DFT-PBE predicts that příbramite (CuSbSe2) (Pnma) (-2.4% biaxial strain in the (010) plane) has a longest Se bond length in the first coordination shell of 2.766 Å and a lattice strain perpendicular to the (010) planes of 1.795 %.
r²SCAN+D3(BJ) predicts that zirconium platinum selenide (ZrPtSe4) (P2/m) (at a pressure of 2 GPa) has a longest Se bond length in the first coordination shell of 2.675 Å and a volume change of -5.020 %.
DFT (r2SCAN) gives Se (C2/m) (at a pressure of 4.5 GPa) a longest Se bond length in the first coordination shell of 3.018 Å and a volume change of -6.722 %.
r²SCAN+D3(BJ) gives ordered SnS1.5Se0.5 (Cm) (at a pressure of 6 GPa) a longest Se bond length in the first coordination shell of 2.653 Å and a volume change of -12.03 %.
DFT-PBE gives a sheet of tin selenide (SnSe) (both in-plane lattice constants changed by -2%) (remark: doubtful) a longest Se bond length in the first coordination shell of 3.115 Å.
DFT-PBEsol gives Cd6S5Se (Cm) ((001) plane strained biaxially by +1%) a longest Se bond length in the first coordination shell of 2.631 Å and a lattice strain perpendicular to the (001) planes of -1.253 %.
PBE+D3(BJ) gives Mo4S3Se4Te (Pm) (-0.5% axial strain in the [010] direction) a longest Se bond length in the first coordination shell of 2.537 Å and a ⟨ε_⊥⟩ of 0.093 %.
DFT-PBEsol gives In4Te2SeS (Fmm2) ((010) plane strained biaxially by +2%) a longest Se bond length in the first coordination shell of 2.644 Å and a lattice strain perpendicular to the (010) planes of -1.209 %.
r²SCAN+D3(BJ) gives TiPt3SSe7 (Pm) (at a pressure of 1 GPa) a longest Se bond length in the first coordination shell of 2.719 Å and a volume change of -3.155 %.
DFT (r2SCAN) gives Ge2SSe3 (C2) (+1.2% biaxial strain in the (001) plane) a longest Se bond length in the first coordination shell of 2.374 Å and a lattice strain perpendicular to the (001) planes of -1.199 %.
DFT-PBE gives palladium niobium selenide (Pd3Nb2Se8) (Pbam) a longest Se bond length in the first coordination shell of 2.668 Å.
DFT-PBEsol predicts that Cs3Bi7Se12 (Cm) (+2% uniaxial strain along [100]) has a longest Se bond length in the first coordination shell of 3.174 Å and a ⟨ε_⊥⟩ of -0.538 %.
DFT-PBEsol gives indium selenide (In4Se3) (Pnnm) ((001) plane strained biaxially by +3.6%) a longest Se bond length in the first coordination shell of 3.137 Å and a lattice strain perpendicular to the (001) planes of -2.604 %.
DFT-PBEsol predicts that hafnium tin selenide (HfSn3Se8) (Cmmm) (at a pressure of 2 GPa) has a longest Se bond length in the first coordination shell of 3.082 Å and a volume change of -3.053 %.
DFT-PBEsol gives hafnium zirconium titanium selenide (HfZrTi2Se8) (Pmm2) ((001) plane strained biaxially by +2%) a longest Se bond length in the first coordination shell of 2.681 Å and a lattice strain perpendicular to the (001) planes of -1.185 %.
rev-vdW-DF2 gives PdSe2O5 (C2/c) (-2% biaxial strain in the (010) plane) a longest Se bond length in the first coordination shell of 1.819 Å and a lattice strain perpendicular to the (010) planes of 1.342 %.
PBE+D3(BJ) gives SnSSe (C2/m) (+2% axial strain in the [010] direction) a longest Se bond length in the first coordination shell of 2.718 Å and a ⟨ε_⊥⟩ of -0.636 %.
DFT-PBEsol predicts that Cu2SeSO8 (Amm2) ((001) plane strained biaxially by -1%) has a longest Se bond length in the first coordination shell of 1.694 Å and a lattice strain perpendicular to the (001) planes of 0.846 %.
PBE+D3(BJ) predicts that Mo4SSe5Te2 (Pm) (-1.5% axial strain in the [010] direction) has a longest Se bond length in the first coordination shell of 2.540 Å and a ⟨ε_⊥⟩ of 0.279 %.
DFT-PBEsol gives HgZn3S2Se2 (Amm2) a longest Se bond length in the first coordination shell of 2.590 Å.
DFT-PBEsol gives CsGaOSe (Pmm2) (at a pressure of 1 GPa) a longest Se bond length in the first coordination shell of 2.413 Å and a volume change of -2.276 %.
DFT-PBEsol predicts that Pb4SSe2Te (C2/m) (+2% uniaxial strain along [010]) has a longest Se bond length in the first coordination shell of 3.077 Å and a ⟨ε_⊥⟩ of -0.649 %.
DFT-PBE predicts that Zn2Hg2S3Se (Pmm2) (+1.6% axial strain in the [100] direction) has a longest Se bond length in the first coordination shell of 2.675 Å and a ⟨ε_⊥⟩ of -0.508 %.
PBE+D3(BJ) predicts that ordered WSe1.5Te0.5 (Imm2) has a longest Se bond length in the first coordination shell of 2.548 Å.
DFT (LDA) predicts that silver copper chromium selenide (AgCuCr2Se4) (Cm) ((001) plane strained biaxially by +2%) has a longest Se bond length in the first coordination shell of 2.649 Å and a lattice strain perpendicular to the (001) planes of -2.398 %.
DFT-PBE predicts that copper indium selenide (CuInSe2) (Pmn21) has a longest Se bond length in the first coordination shell of 2.712 Å.
DFT-PBE gives niobium selenide (Nb2Se3) (P21/m) (+1.2% axial strain in the [100] direction) a longest Se bond length in the first coordination shell of 3.041 Å and a ⟨ε_⊥⟩ of -0.256 %.
DFT-PBEsol gives PbGe3Se4 (Cm) ((010) plane strained biaxially by +1%) a longest Se bond length in the first coordination shell of 3.199 Å and a lattice strain perpendicular to the (010) planes of -0.548 %.
PBE+D3(BJ) gives Hf4Se7Te (Pm) (+2% biaxial strain in the (001) plane) a longest Se bond length in the first coordination shell of 2.690 Å and a lattice strain perpendicular to the (001) planes of -0.905 %.
DFT-PBEsol predicts that Pb6S5Se (C2/m) (at 8 GPa) has a longest Se bond length in the first coordination shell of 2.919 Å and a volume change of -10.18 %.
DFT (r2SCAN) gives Si3GeN4SeO (P1) ((100) plane strained biaxially by +0.75%) a longest Se bond length in the first coordination shell of 2.283 Å and a lattice strain perpendicular to the (100) planes of -0.266 %.
DFT-PBEsol predicts that MgCdSSe (Pmm2) has a longest Se bond length in the first coordination shell of 2.616 Å.